Q: What does r2SCAN+rVV10 give for the CoSi2(001)/Pca2_1-Hf0.5Zr0.5O2(001)/CoSi2(001) junction in short circuit with Si termination of both electrodes (6 cation planes thick, ordered alloy, fluorite-type CoSi2 strained to fit the film, abrupt single-domain model, polarization counted from cubic fluorite, at the interface that the polarization points toward) (remark: not checked against measurements; the electrode is strained by up to 5.1%)?
A: The density of atomic contacts across the interface between film-side O and electrode-side Si is 7.6 per nm², the minimum distance between O in the film and Si in the electrode is 1.73 Å, the average O(film)–Si(electrode) bond length is 1.73 Å, the density of atomic contacts across the interface between film-side Zr and electrode-side Si is 15.1 per nm², the minimum distance between Zr in the film and Si in the electrode is 2.82 Å and the average Zr(film)–Si(electrode) bond length is 2.93 Å.

Q: What does r2SCAN+rVV10 give for the WSi2(001)/Pca2_1-HfO2(001)/WSi2(001) junction in short circuit with Si termination of both electrodes (8 cation planes thick, tetragonal WSi2 strained to fit the film, abrupt single-domain model, polarization counted from cubic fluorite, at the interface that the polarization points away from) (remark: not checked against measurements)?
A: The density of atomic contacts across the interface between film-side O and electrode-side Si is 7.6 per nm², the minimum distance between O in the film and Si in the electrode is 1.66 Å, the average O(film)–Si(electrode) bond length is 1.69 Å, the density of atomic contacts across the interface between film-side O and electrode-side W is 1.9 per nm², the minimum distance between O in the film and W in the electrode is 2.37 Å and the average O(film)–W(electrode) bond length is 2.37 Å.